DFT results

We ran PET-MAD-S 1.6 (machine-learned potential) on neutral Hᵢ in Rh₂Ga₂Ge (space group P-3m1) (supercell size: 30 atoms, reference: pure elements) and found that its formation energy is 0.49 eV.

We ran MACE-MPA-0 (machine-learned potential) on Ta₂Ru₃Rh₃ (space group Pm) and found that its speed of sound (shear waves, polycrystal) is 2.995 km s⁻¹ and its θD from elastic constants is 406.5 K.

When Tl4ZrTe4 (space group C2/m) is calculated with PBEsol, the computed ε(lowest unoccupied) − ε(highest occupied) is 0.188 eV.

When Cd₃Zn₂S₃Te₂ (100) (space group I-4m2) (6.3 Å slab) is calculated with PBEsol, the surface energy per unit area is 0.37 J m-2.